Simulation summary

DFT (r2SCAN) gives an N vacancy plus F close to the interface between SiO2 and the (1-100) face of GaN (0.5 Å from interface 1 on the GaN side) (remark: one site in one model; includes a wider rearrangement of the stack; the carrier is trapped on other atoms nearby; not checked against measurements) a binding energy of F (positive for bound) referenced to the F interstitial 5.2 Å deep in GaN, E_F at the conduction-band minimum of GaN of 3.24 eV.